Simulation summary

Q: What does optB88-vdW give for Ir2ZnAl (Fm-3m) (remark: doubtful: it includes the strain energy of another functional's geometry)?
A: The E$_f$ is -0.6 eV/atom.

Q: What does DFT-PBEsol give for the (100) surface of Ti$_2$NiZn$_5$ (I4/mmm) (thickness t = 9.6 Å)?
A: The net magnetization is 0.1 μB per atom.

Task: estimate the r2SCAN+D3(BJ)-ATM result for BaAu$_3$TlIn$_2$ (Pm).
Answer: mean atomic volume 25 Å³/atom

Task: estimate the HISS result for a neutral O vacancy in a sheet of H3OBr (35-atom cell) (remark: doubtful).
Answer: E$_{vac}$ − E$_{CBM}$ 1.8 eV

Task: estimate the HLE16 result for stannite copper zinc germanium sulfide (No. 121).
Answer: computed largest energy gap near the Fermi level 1.353 eV and computed HOMO-LUMO gap 1.353 eV
Experiment gives it a band gap of 2.25 eV (stannite, 300 K, direct).

Task: estimate the MACE-MPA-0 (machine-learned potential) result for Zn$_5$STe$_4$ (Imm2).
Answer: G$_{Hill}$ 21.72 GPa, Hill Young's modulus E$_H$ 56.33 GPa, Poisson's ratio (Voigt–Reuss–Hill average) 0.296, longitudinal wave velocity of the polycrystalline aggregate 3.798 km s⁻¹, speed of sound (shear waves, polycrystal) 2.043 km s⁻¹ and Debye temperature Θ$_D$ from the average sound velocity 224.3 K

Task: estimate the DFT-PBEsol result for the (10$\bar{1}$0) surface of HfMn$_2$ (P6$_3$/mmc) (thickness t = 8.4 Å).
Answer: density of electronic states g(E) within roughly 0.2 eV on either side of the Fermi level 1.265 states/eV per atom, spin polarisation of the electronic states near the Fermi level 10.76 % and maximum site-projected spin moment 2.996 μ_B

Q: What does hybrid DFT (HSE06) give for the (100) surface of SrCu$_4$Ga$_4$ (I4/m) (thickness t = 8.3 Å) (remark: doubtful: it includes the strain energy of another functional's geometry)?
A: The surface energy γ is 1.0 J m⁻².

Q: What does rev-vdW-DF2 give for a neutral gallium vacancy defect (site 2 of 2) in InGaAs$_2$ (I$\bar{4}$2m) (32 atoms per supercell, pure elements as reference) (remark: doubtful: it includes the strain energy of another functional's geometry)?
A: The defect formation energy is 2.7 eV.

Task: estimate the MS2 result for SnGe$_2$Si$_2$C (Cm) (remark: doubtful: it includes the strain energy of another functional's geometry).
Answer: E$_f$ 0.4 eV/atom

Task: estimate the DFT-PBEsol result for a (110) film of MnPt2Al (about 12 Å thick, with Zn for the outermost Al).
Answer: density of electronic states g(E) within roughly 0.2 eV on either side of the Fermi level 0.460 states/eV per atom, spin polarisation of the electronic states near the Fermi level -25.79 % and maximum site-projected spin moment 4.144 μ_B

Task: estimate the hybrid DFT (HSE06) result for substitutional tantalum on the titanium site (site 2 of 3) in Na$_2$Ti$_6$O$_{13}$ (P$\bar{1}$) (1 out of 12).
Answer: computed largest energy gap near the Fermi level 3.932 eV, computed HOMO-LUMO gap 0.406 eV, net spin magnetization integrated over the cell 1 μ_B and maximum site-projected spin moment 0.324 μ_B
In the lab, undoped Na2Ti6O13 (C2/m) shows a band gap of 3.5 eV (powder).

Task: estimate the DFT (r2SCAN) result for the (101) surface of Ti3Ru2Pt (P4/mmm) (5.9 Å film).
Answer: density of electronic states g(E) within roughly 0.2 eV on either side of the Fermi level 0.746 states/eV per atom

Task: estimate the DFT (r2SCAN) result for AuGaSe$_2$ (I$\bar{4}$2m).
Answer: computed minimum direct band gap 1.606 eV

Task: estimate the HSE06+D3(BJ) result for substitutional antimony on the sulfur site (site 2 of 2) in rhombohedral MoS$_2$ (1 out of 32) (remark: doubtful: it includes the strain energy of another functional's geometry).
Answer: ΔE$_{sub}$ 2.7 eV

Task: estimate the HISS result for a 2D slab of Ga$_2$Te$_5$.
Answer: E$_{vac}$ − E$_{CBM}$ 3.9 eV